HSE06 hybrid DFT predicts that hexagonal NaBr (sodium bromide) (#194) has a computed least direct gap of 5.19 eV. As measured, NaBr (rock-salt, Fm-3m) has a band gap of 7.5 eV (approximate).